Task: estimate the r2SCAN meta-GGA result for MgCdSi2Sb4 (I-4).
Answer: formation enthalpy -0.05 eV atom⁻¹

Q: What does SevenNet-0 (machine-learned potential) give for TiTe3 (P4/mmm)?
A: The second-order elastic constant C$_{11}$ is 77.61 GPa, the second-order elastic constant C$_{12}$ is 77.70 GPa, the second-order elastic constant C$_{13}$ is 19.19 GPa, the second-order elastic constant C$_{33}$ is 129.2 GPa and the second-order elastic constant C$_{44}$ is 6.60 GPa.

Task: estimate the DFT (PBEsol) result for tetragonal IrRuSnTi (I$\bar{4}$m2) (remark: without LO-TO splitting).
Answer: highest phonon wavenumber at q = 0 (without LO–TO splitting) 243 cm⁻¹

Q: What does DFT-LDA give for monoclinic C$_3$N$_6$Y$_2$ (C2/m) (remark: doubtful: it includes the strain energy of another functional's geometry)?
A: The formation enthalpy is -1.00 eV atom⁻¹.

Q: What does DFT (PBEsol) give for tetragonal Pt$_3$Zn (I4/mmm) (remark: without LO-TO splitting)?
A: The highest phonon wavenumber at q = 0 (without LO–TO splitting) is 193 cm⁻¹.

Q: What does OFR2 give for orthorhombic Al$_3$Nb$_2$Pd$_6$Ta (Cmmm)?
A: The N(E) within ~0.4 eV of E$_F$ is 0.596 states/eV per atom and the mixing energy relative to NbPd$_2$Al and TaPd$_2$Al in the P4/mmm structure is -0.648 meV per atom.

Q: What does HSE06 hybrid DFT give for hexagonal BaCdSe$_2$ (P6$_3$/mmc)?
A: The theoretical density is 5.881 g cm⁻³, the mean nearest-neighbor separation is 2.991 Å, the a-axis lattice constant is 4.321 Å, the length of lattice vector c is 14.24 Å and the mean distance between the cadmium site and the 6 closest atoms is 2.909 Å.

Q: What does HSE06 hybrid DFT give for monoclinic PbSiSnSr$_2$ (Pm)?
A: The N(E) within ~0.2 eV of E$_F$ is 0.297 states/eV per atom.

Task: estimate the r2SCAN meta-GGA result for hexagonal ScZr$_5$ (P$\bar{6}$2m) (remark: without LO-TO splitting).
Answer: highest phonon wavenumber at q = 0 (without LO–TO splitting) 218 cm⁻¹

Q: What does DFT (PBEsol) give for tetragonal MoNb$_5$ (P4/mmm)?
A: The second-order elastic constant C$_{33}$ is 288.7 GPa, the second-order elastic constant C$_{44}$ is 27.86 GPa, the intraband plasma frequency ω$_p$ (isotropic average) is 7.765 eV, the ħω_p,ab is 8.021 eV, the c-axis Drude plasma frequency is 7.227 eV and the ρ × λ (directional average) is 5.230 10⁻¹⁶ Ω m².

Task: estimate the DFT (PBEsol) result for Sc3MnIn2 (P4/mmm).
Answer: min. optical phonon freq. at Γ (imag. as negative) 77.18 cm⁻¹

Q: What does MACE-MPA-0 (machine-learned potential) give for Sc2HfIn3 (P4/mmm)?
A: The average volume per atom is 22.2 Å3/atom.

Task: estimate the r2SCAN meta-GGA result for hexagonal AgAl$_2$AuO$_4$ (P$\bar{6}$m2) (remark: without LO-TO splitting).
Answer: highest phonon wavenumber at q = 0 (without LO–TO splitting) 801 cm⁻¹

Q: What does r2SCAN meta-GGA give for orthorhombic AgCuFr$_2$O$_4$ (Amm2) (ε_[100] = +3%, uniaxial)?
A: The strain energy E$_s$ is 8.478 meV per atom and the σ (uniaxial, tension positive) is 3.705 GPa.

Task: estimate the r2SCAN meta-GGA result for orthorhombic GeTe$_2$ (Fdd2) (biaxially strained by +3% in the (001) plane, cell otherwise fixed).
Answer: min. optical phonon freq. at Γ (imag. as negative) 11.06 cm⁻¹

Task: estimate the SCAN+rVV10 result for TiIr2Zn (P4/mmm).
Answer: N(E) within ~0.2 eV of E$_F$ 0.134 states/eV per atom

Task: estimate the GFN1-xTB (tight binding) result for tetragonal As$_2$In$_4$NP (P$\bar{4}$m2).
Answer: min. optical phonon freq. at Γ (imag. as negative) 15.52 cm⁻¹

Task: estimate the HSE06 hybrid DFT result for rhombohedral C$_3$Ga$_4$ (R$\bar{3}$m).
Answer: average volume per atom 12.3 Å3/atom

Q: What does r2SCAN meta-GGA give for BN (R3m)?
A: The theoretical density is 3.501 g cm⁻³, the mean nearest-neighbor separation is 1.562 Å, the a-axis lattice constant is 2.549 Å, the length of lattice vector c is 31.38 Å and the mean distance between the boron site and the 4 closest atoms is 1.564 Å.
Measurements on BN (phase not stated) find a density of 2.3 g/cm³ (pyrolytic).

Task: estimate the DFT (PBEsol) result for Hf2Mo (Cmcm) (+1% uniaxial strain along [010]).
Answer: average volume per atom 19.2 Å3/atom

Q: What does HSE06 hybrid DFT give for Na4HClBr2 (P2/m)?
A: The mean distance between the sodium site and the 6 closest atoms is 2.853 Å.

Task: estimate the MACE-MPA-0 (machine-learned potential) result for cubic In$_2$PdPt (Fm$\bar{3}$m).
Answer: Hill shear modulus 16.35 GPa, VRH-averaged elastic modulus E 46.93 GPa, second-order elastic constant C$_{11}$ 124.0 GPa, second-order elastic constant C$_{12}$ 117.8 GPa, second-order elastic constant C$_{44}$ 40.72 GPa and Poisson's ratio (Voigt–Reuss–Hill average) 0.435

Q: What does DFT (PBEsol) give for orthorhombic BaCdO$_2$ (Pnma) (remark: doubtful)?
A: The static relative permittivity is 19.0.

Q: What does HSE06 hybrid DFT give for monoclinic Cd$_3$Se$_3$TeZn (Cm) (P = 1.5 GPa)?
A: The longest Se bond length in the first coordination shell is 2.672 Å and the relative volume change is -2.870 %.

Task: estimate the HSE06 hybrid DFT result for orthorhombic ordered SnS$_{1.5}$Se$_{0.5}$ (Ima2) ((001) plane strained biaxially by -1%).
Answer: computed band gap E$_g$ 1.53 eV

Task: estimate the DFT-LDA result for Ag5AlF8 (C2/m).
Answer: electron band mass 0.52 m_0

Q: What does DFT (PBEsol) give for rhombohedral CaF$_6$Pb (R$\bar{3}$) (remark: doubtful: it relaxed to a cell whose proportions differ from the given one's by over 8%)?
A: The mean high-frequency relative permittivity is 2.176, the long-wavelength index of refraction (isotropic average) is 1.475 and the birefringence n$_∥$ − n$_⊥$ relative to the optic axis is 0.007.

Task: estimate the DFT (PBEsol) result for monoclinic ordered GaAs$_{0.25}$P$_{0.75}$ (Cm).
Answer: Hill shear modulus 49.98 GPa, VRH-averaged elastic modulus E 124.3 GPa, highest Gamma-point phonon wavenumber of the calculated cell 357.2 cm⁻¹, mixing energy relative to GaAs and GaP in the P63mc structure 6.756 meV per atom, Poisson's ratio (Voigt–Reuss–Hill average) 0.243 and empirical-model Hv 7.547 GPa

Q: What does PET-OMAD-S (machine-learned potential) give for cubic AsRhTe (P2$_1$3) (remark: without LO-TO splitting)?
A: The highest phonon wavenumber at q = 0 (without LO–TO splitting) is 237 cm⁻¹.

Task: estimate the HSE06 hybrid DFT result for tetragonal Ir$_4$Mg$_3$Ta (P4/mmm).
Answer: computed band gap E$_g$ 0.00 eV

Task: estimate the MACE-MPA-0 (machine-learned potential) result for B4Al3Sb4As3 (R3m).
Answer: formation enthalpy 0.14 eV atom⁻¹

Q: What does DFT (PBEsol) give for orthorhombic AsSb$_2$Sc$_4$Te (Cmmm)?
A: The average volume per atom is 23.3 Å3/atom.